{"formula": "Ga3Al2N4P", "sg": "Cm, No. 8", "case": "+2% (010) biaxial strain", "xc": "r²SCAN", "E(ε) − E(0) [meV atom⁻¹]": 11.19, "mean in-plane stress (negative in compression) [GPa]": 7.061}
{"formula": "MgCu2SiS4", "sg": "I-42m, No. 121", "case": "+2.25% biaxial (001) strain at constant perpendicular cell length", "xc": "PBEsol", "E(ε) − E(0) [meV atom⁻¹]": 10.39, "mean in-plane stress (negative in compression) [GPa]": 3.855}
{"formula": "zinc fluorotitanate", "sg": "Fm-3m, No. 225", "case": "-3% (001) biaxial strain", "xc": "PET-MAD-S 1.6 (machine-learned potential)", "E(ε) − E(0) [meV atom⁻¹]": 21.29, "mean in-plane stress (negative in compression) [GPa]": -8.553}
{"formula": "HgZnTe2", "sg": "P-4m2, No. 115", "case": "-1.5% (001) biaxial strain", "xc": "PBEsol", "E(ε) − E(0) [meV atom⁻¹]": 2.329, "mean in-plane stress (negative in compression) [GPa]": -0.796}
{"formula": "Ga3AlAsSb3", "sg": "Pmm2, No. 25", "case": "-2.4% (100) biaxial strain", "xc": "r²SCAN", "E(ε) − E(0) [meV atom⁻¹]": 12.87, "mean in-plane stress (negative in compression) [GPa]": -3.216}
{"formula": "Ga3AlPAs3", "sg": "Pmm2, No. 25", "case": "+1.5% strain along the [010] axis, no transverse cell relaxation", "xc": "r²SCAN", "E(ε) − E(0) [meV atom⁻¹]": 2.289, "applied uniaxial stress (σ > 0 for tension) [GPa]": 2.176}
{"formula": "Ba2SnPbO6", "sg": "C2/m, No. 12", "case": "uniaxial strain ∥ [100]: +1%", "xc": "MACE-MPA-0 (machine-learned potential)", "E(ε) − E(0) [meV atom⁻¹]": 0.760, "applied uniaxial stress (σ > 0 for tension) [GPa]": 1.569}
{"formula": "tetragonal PbTiO3", "sg": "P4mm", "case": "+2.25% shear strain between [001] and [100]", "xc": "PET-OMAD-S (machine-learned potential)", "E(ε) − E(0) [meV atom⁻¹]": 1.097, "τ [GPa]": 1.238}
{"formula": "Mg3STe2", "sg": "P-3m1, No. 164", "case": "+2% (10-10) biaxial strain", "xc": "LDA+SOC", "E(ε) − E(0) [meV atom⁻¹]": 6.173, "mean in-plane stress (negative in compression) [GPa]": 2.159}
{"formula": "orthorhombic tridymite (SiO2)", "sg": "C2221", "case": "+1.6% uniaxial strain along [100], other dimensions held", "xc": "non-SCC DFTB (tight binding)", "E(ε) − E(0) [meV atom⁻¹]": 0.669, "applied uniaxial stress (σ > 0 for tension) [GPa]": 0.993}
{"formula": "InAl2P2As", "sg": "P3m1, No. 156", "case": "+4.5% (10-10) biaxial strain", "xc": "GFN1-xTB (tight binding)", "E(ε) − E(0) [meV atom⁻¹]": 32.08, "mean in-plane stress (negative in compression) [GPa]": 4.780}
{"formula": "AlB3N4", "sg": "P-4m2, No. 115", "case": "+2.4% (001) biaxial strain", "xc": "CHGNet 0.3.0 (machine-learned potential)", "E(ε) − E(0) [meV atom⁻¹]": 10.19, "mean in-plane stress (negative in compression) [GPa]": 9.747}
{"formula": "Y2NBi", "sg": "P4/nmm, No. 129", "case": "+1% (110) biaxial strain", "xc": "HSE06", "E(ε) − E(0) [meV atom⁻¹]": 2.670, "mean in-plane stress (negative in compression) [GPa]": 1.791}
{"formula": "RbCl2F", "sg": "P4/mmm, No. 123", "case": "+1% strain along the [100] axis, no transverse cell relaxation", "xc": "SCAN", "E(ε) − E(0) [meV atom⁻¹]": 0.046, "applied uniaxial stress (σ > 0 for tension) [GPa]": 0.313}
{"formula": "YRhTe", "sg": "F-43m, No. 216", "case": "-0.8% (111) biaxial strain", "xc": "TM", "E(ε) − E(0) [meV atom⁻¹]": 1.694, "mean in-plane stress (negative in compression) [GPa]": -1.466}
{"formula": "Al2NP", "sg": "R3m, No. 160", "case": "-3% (0001) biaxial strain", "xc": "PBEsol", "E(ε) − E(0) [meV atom⁻¹]": 17.61, "mean in-plane stress (negative in compression) [GPa]": -6.001}
{"formula": "A15 Nb3Si", "sg": "Pm-3n, No. 223", "case": "+3% biaxial (001) strain at constant perpendicular cell length", "xc": "PET-OMAD-S (machine-learned potential)", "E(ε) − E(0) [meV atom⁻¹]": 32.50, "mean in-plane stress (negative in compression) [GPa]": 10.05}
{"formula": "BeZnS2", "sg": "P-4m2, No. 115", "case": "uniaxial strain ∥ [001]: +3%", "xc": "optB88-vdW", "E(ε) − E(0) [meV atom⁻¹]": 4.061, "applied uniaxial stress (σ > 0 for tension) [GPa]": 2.675}
{"formula": "magnesium germanium nitride", "sg": "R-3m, No. 166", "case": "uniaxial strain ∥ [11-20]: -0.5%", "xc": "PBEsol", "E(ε) − E(0) [meV atom⁻¹]": 0.261, "applied uniaxial stress (σ > 0 for tension) [GPa]": -2.075}
{"formula": "SiGe7", "sg": "P-4m2, No. 115", "case": "uniaxial strain ∥ [110]: -3%", "xc": "LDA", "E(ε) − E(0) [meV atom⁻¹]": 6.016, "applied uniaxial stress (σ > 0 for tension) [GPa]": -2.678}
{"formula": "MgSnP2O8", "sg": "C2/m", "case": "-1.5% biaxial strain in the (100) plane, other dimensions held", "xc": "SevenNet-0 (machine-learned potential)", "E(ε) − E(0) [meV atom⁻¹]": 3.698, "mean in-plane stress (negative in compression) [GPa]": -3.453}
{"formula": "CaMo2O5", "sg": "P21/m, No. 11", "case": "-1.5% (100) biaxial strain", "xc": "PET-MAD-S 1.6 (machine-learned potential)", "E(ε) − E(0) [meV atom⁻¹]": 4.763, "mean in-plane stress (negative in compression) [GPa]": -3.904}
{"formula": "NiSn4", "sg": "I4/mmm, No. 139", "case": "-2.4% (001) biaxial strain", "xc": "HSE06", "remark": "doubtful", "E(ε) − E(0) [meV atom⁻¹]": 15.36}
{"formula": "Mo3WO12", "sg": "P1, No. 1", "case": "-3% (001) biaxial strain", "xc": "r2SCAN+SOC", "E(ε) − E(0) [meV atom⁻¹]": 7.729, "mean in-plane stress (negative in compression) [GPa]": -3.518}